Simulation summary

Ca$_2$Ga$_2$O$_2$Se$_3$ (space group P$\bar{3}$m1)
functional: r2SCAN+rVV10
mean onsite force constant of the calcium atoms: 104 N/m
mean onsite force constant of the gallium atoms: 232 N/m
mean onsite force constant of the oxygen atoms: 181 N/m
mean onsite force constant of the selenium atoms: 126 N/m

Ge$_3$La$_2$Zn$_6$ (space group P$\bar{6}$2m)
functional: r²SCAN
mean onsite force constant of the lanthanum atoms: 112 N/m
mean onsite force constant of the zinc atoms: 75 N/m
mean onsite force constant of the germanium atoms: 126 N/m

K$_2$Pt (space group Fm$\bar{3}$m), free holes
functional: r2SCAN with spin–orbit coupling
remark: The undoped crystal's own electrons and holes change the coefficient by 10 μV/K or more up to 10¹⁸ per cm³ at 600 K and up to 10²⁰ at 900 K, and the second set's often at heavier doping and lower temperature too. Those values, of which some even have their sign reversed, hang on the gap, and on giving electrons and holes the same relaxation time. HSE06 gives these bands a gap of 1.79 eV; The holes are so heavy that they may hop rather than move in bands, which the calculation assumes
Seebeck coefficient at 600 K and a carrier concentration of 1e+18 cm⁻³: 857 μV K⁻¹
Seebeck coefficient at 600 K and a carrier concentration of 1e+19 cm⁻³: 699 μV K⁻¹
Seebeck coefficient at 600 K and a carrier concentration of 1e+20 cm⁻³: 501 μV K⁻¹
Seebeck coefficient at 600 K and a carrier concentration of 1e+21 cm⁻³: 302 μV K⁻¹

HZO (space group P$\bar{4}$m2)
functional: r²SCAN
specific heat (300 K): 0.349 J g⁻¹ K⁻¹